Simulation summary

[DD-r2SCAN] cubic ZnS, Na-Ag pair (Na_Zn–Ag_Zn), in its lowest form at each charge (remark: not checked against measurements): ε(0/1-) − Ev = 0.88 eV, dε(0/-1)/dP, referenced to the VBM = -15 meV/GPa, rate of change with pressure of EC − ET for the (0/-1) level = 76 meV/GPa
[DFT (r2SCAN)] 4H-SiC, Ti-O pair (Ti_Si–O_C), in its lowest form at each charge (remark: not checked against measurements): ε(2+/1+) − Ev = 1.35 eV, dε(+2/+1)/dP, referenced to the VBM = 6 meV/GPa, rate of change with pressure of EC − ET for the (+2/+1) level = -4 meV/GPa
[dielectric-dependent range-separated hybrid r2SCAN] monolayer 1T-ZrSe₂ (free-standing) containing CH_Se (remark: depends on the cell's size; one charge is never the lowest in HSE06 (negative U); such values missed their lab check): ε(1+/0) − Ev = 0.44 eV, Ec − ε(1+/0) = 1.38 eV, position of the +1/0 defect transition level relative to E_vac = -6.05 eV
[hybrid DFT (HSE06)] YAG (Y₃Al₅O₁₂), Cr atom occupying an Al lattice site (Cr_Al), on the 16a site with 6 O neighbours at a mean 1.92 Å (remark: less sure for a partly filled d or f shell; the carriers may be the host's own; a charge may not be stable; the host's gap may be too narrow; this method missed its lab check): ε(0/1-) − Ev = 5.75 eV, Ec − ε(0/1-) = 0.53 eV